derived from the RPA on formation and cohesion (on r2SCAN's orbitals) run on zinc-blende GaBi (F-43m) finished: compound E_f per Bi atom (RPA) = 0.00 eV